First-principles data

Within PW6B95-D3(BJ)//ωB97X-D3(BJ), the product complex of the gas-phase abstraction RhCl3 + GeH3 → RhCl2 + GeH3Cl (doublet) (remark: not checked against measurements; a ground state's spin is unsure) is found to have a relative enthalpy at 298 K (vs. separated reactants) of -271.3 kJ mol⁻¹. the post-abstraction complex for WOF4 + GeH3 → WOF3 + GeH3F (gas phase) (doublet spin state) was studied in PW6B95-D3(BJ)//ωB97X-D3(BJ) (remark: not checked against measurements; strong spin-orbit coupling is left out), where its relative enthalpy at 298 K (vs. separated reactants) equals -79.6 kJ mol⁻¹. an intermediate of the gas-phase ligand exchange ScCl3 + In(CH3)3 → Sc(CH3)Cl2 + In(CH3)2Cl (singlet, with both the old and the new bonds) was studied in r²SCAN-D4//ωB97X-D3(BJ) (remark: not checked against measurements), where its relative enthalpy at 298 K (vs. separated reactants) equals -134.7 kJ mol⁻¹. Within ωB97M-V//ωB97X-D3(BJ), the reactant complex (RC) for the ligand-exchange reaction Mo(CH2CHCH2)4 + AlCl3 → Mo(CH2CHCH2)3Cl + Al(CH2CHCH2)Cl2 in the gas phase (singlet spin state) (remark: not checked against measurements) is found to have a relative enthalpy at 298 K (vs. separated reactants) of -75.8 kJ mol⁻¹. Within r²SCAN-D4//ωB97X-D3(BJ), the product complex of the gas-phase ligand exchange Nb((CH3)3CN)(N(CH3)2)3 + AlH(CH3)2 → NbH((CH3)3CN)(N(CH3)2)2 + Al(N(CH3)2)(CH3)2 (singlet spin state) (remark: not checked against measurements) is found to have a relative enthalpy at 298 K (vs. separated reactants) of -181.9 kJ mol⁻¹. the product complex of the gas-phase reaction Ru(cyclo[CHCHCHCHN])(EtCp) + Si(NH2)4 → Ru(cyclo[CHCHCHCHN])(NHSi(NH2)3) + EtCpH (singlet; second reactant: a molecular model of an amino group; surface modeled: silicon nitride; EtCpH: 1-ethylcyclopentadiene) was studied in PW6B95-D3(BJ)//ωB97X-D3(BJ) (remark: not checked against measurements), where its relative enthalpy at 298 K (vs. separated reactants) equals 161.3 kJ mol⁻¹. Within ωB97M-V//ωB97X-D3(BJ), the product adduct in the gas-phase ligand-exchange reaction of Nb(CH3)Cl4 with Al(CH3)3 to give Nb(CH3)2Cl3 and Al(CH3)2Cl (singlet spin state) (remark: not checked against measurements) is found to have a relative enthalpy at 298 K (vs. separated reactants) of -116.7 kJ mol⁻¹. Within ωB97M-V//ωB97X-D3(BJ), the ReF6·(CH3)2NNH2 adduct preceding gas-phase protolysis to Re(CH3N(CH3)NH)F5 and HF (doublet spin state) (remark: not checked against measurements; strong spin-orbit coupling is left out) is found to have a relative enthalpy at 298 K (vs. separated reactants) of -73.2 kJ mol⁻¹. Within ωB97M-V//ωB97X-D3(BJ), an intermediate in the gas-phase ligand-exchange reaction RuF5 + Al(CH3)2Cl → RuClF4 + Al(CH3)2F (quartet, with both the old and the new bonds) (remark: not checked against measurements) is found to have a relative enthalpy at 298 K (vs. separated reactants) of -248.0 kJ mol⁻¹. the pre-reaction complex of the gas-phase silylation SnCl2 + SiH2Cl2 → Sn(SiHCl2)Cl + HCl (singlet spin state) was studied in PBE0-D3(BJ)//ωB97X-D3(BJ) (remark: not checked against measurements), where its relative enthalpy at 298 K (vs. separated reactants) equals -28.9 kJ mol⁻¹. Within PBE0-D3(BJ)//ωB97X-D3(BJ), the ZrCl4·(CH3)3CNH2 adduct preceding gas-phase protolysis to Zr((CH3)3CNH)Cl3 and HCl (singlet spin state) (remark: not checked against measurements) is found to have a relative enthalpy at 298 K (vs. separated reactants) of -95.3 kJ mol⁻¹. Within PBE0-D3(BJ)//ωB97X-D3(BJ), the product adduct in the gas-phase ligand-exchange reaction of TaH(CH3)3Cl with AlH3 to give TaH2(CH3)3 and AlH2Cl (singlet spin state) (remark: not checked against measurements) is found to have a relative enthalpy at 298 K (vs. separated reactants) of -183.6 kJ mol⁻¹. Within ωB97M-V//ωB97X-D3(BJ), an intermediate of the gas-phase ligand exchange Ir(cod)Cp + AlCl3 → Ir(cod)Cl + AlCpCl2 (singlet, with both the old and the new bonds; cod: 1,5-cyclooctadiene) (remark: not checked against measurements) is found to have a relative enthalpy at 298 K (vs. separated reactants) of -22.9 kJ mol⁻¹. the reactant complex of the gas-phase abstraction Al(CH3CH(CH3)O)(CH3)2 + H → Al(CH3CH(CH2)O)(CH3)2 + H2 (doublet spin state) was studied in r²SCAN-D4//ωB97X-D3(BJ) (remark: not checked against measurements), where its relative enthalpy at 298 K (vs. separated reactants) equals -50.1 kJ mol⁻¹. an intermediate of the gas-phase ligand exchange Rh(hfac)(CO)2 + Si2H6 → RhH(CO)2 + CF3C(O)CHC(CF3)OSiH2SiH3 (singlet, whose only reacting bonds are the old Rh-O and the new Rh-H; hfac: hexafluoroacetylacetonate) was studied in PBE0-D3(BJ)//ωB97X-D3(BJ) (remark: not checked against measurements), where its relative enthalpy at 298 K (vs. separated reactants) equals -11.3 kJ mol⁻¹. the reactant complex of the gas-phase ligand exchange Ru(C2H5)Cp(CO)2 + Al(CH3)3 → Ru(C2H5)(CH3)(CO)2 + Al(CH3)2Cp (singlet spin state) was studied in PBE0-D3(BJ)//ωB97X-D3(BJ) (remark: not checked against measurements), where its relative enthalpy at 298 K (vs. separated reactants) equals -31.1 kJ mol⁻¹. the product complex of the gas-phase ligand exchange Ni(dmap)2 + SiH(CH3)3 → NiH(dmap) + Si(CH3)3(OCH(CH2N(CH3)2)(CH3)) (singlet; dmap: 1-dimethylamino-2-propoxide) was studied in ωB97M-V//ωB97X-D3(BJ) (remark: not checked against measurements), where its relative enthalpy at 298 K (vs. separated reactants) equals -48.3 kJ mol⁻¹. the reactant complex of the gas-phase protolysis Cu(dmap)2 + N2H4 → Cu(NH2NH)(dmap) + Hdmap (doublet; Hdmap: 1-dimethylamino-2-propanol, dmap: 1-dimethylamino-2-propoxide) was studied in PW6B95-D3(BJ)//ωB97X-D3(BJ) (remark: not checked against measurements), where its relative enthalpy at 298 K (vs. separated reactants) equals -41.3 kJ mol⁻¹. Within ωB97M-V//ωB97X-D3(BJ), the product complex of the gas-phase ligand exchange Rh(C2H4)2(acac) + AlCl3 → Rh(C2H4)2Cl + Al(acac)Cl2 (singlet; acac: acetylacetonate) (remark: not checked against measurements) is found to have a relative enthalpy at 298 K (vs. separated reactants) of -188.3 kJ mol⁻¹. the encounter complex in the gas-phase protolytic reaction of NbCl2F3 with HCl yielding NbCl3F2 and HF (singlet spin state) was studied in ωB97M-V//ωB97X-D3(BJ) (remark: not checked against measurements), where its relative enthalpy at 298 K (vs. separated reactants) equals -18.1 kJ mol⁻¹. the encounter complex in the gas-phase protolytic reaction of Ru(NH2)2F3 with NH3 yielding Ru(NH2)3F2 and HF (doublet spin state) was studied in PW6B95-D3(BJ)//ωB97X-D3(BJ) (remark: not checked against measurements), where its relative enthalpy at 298 K (vs. separated reactants) equals -54.8 kJ mol⁻¹. Within PW6B95-D3(BJ)//ωB97X-D3(BJ), the reactant complex of the gas-phase reaction Hf(CH3)2Cp2 + Si(OH)3(Si(OH)3) → Hf(Si(OH)3)(CH3)2Cp + Si(OH)3(cyclo[CHCHCHCHCH]) (singlet; second reactant: a molecular model of an oxygen vacancy, which is an Si-Si bond; surface modeled: silica) (remark: not checked against measurements) is found to have a relative enthalpy at 298 K (vs. separated reactants) of -29.2 kJ mol⁻¹. the reactant complex of the gas-phase protolysis Ru(Me-amd)2(CO)2 + HN(CH3)2 → Ru(N(CH3)2)(Me-amd)(CO)2 + HMe-amd (singlet; HMe-amd: N,N'-dimethylacetamidine, Me-amd: N,N'-dimethylacetamidinate) was studied in ωB97M-V//ωB97X-D3(BJ) (remark: not checked against measurements), where its relative enthalpy at 298 K (vs. separated reactants) equals -45.4 kJ mol⁻¹. the reactant complex (RC) for the ligand-exchange reaction InHCl2 + BH3 → InH2Cl + BH2Cl in the gas phase (singlet spin state) was studied in PW6B95-D3(BJ)//ωB97X-D3(BJ) (remark: not checked against measurements), where its relative enthalpy at 298 K (vs. separated reactants) equals -102.5 kJ mol⁻¹.